Calculations on rhombohedral Al4GaZn3 in #166 with r2SCAN+D3(BJ) (remark: doubtful: it includes the strain energy of another functional's geometry) yield a mixing energy relative to Zn3Ga5 and Zn3Al5 in the R-3m structure of -0.173 meV/atom.